Simulation summary

Compound  Symmetry  Case  Method  Pair separation r(Cl–O) for the most stable structure identified [Å]
Rh  Fm-3m, No. 225  interstitial O paired with Cl substituting for Rh, supercell, N_sites = 108  r2SCAN meta-GGA  2.30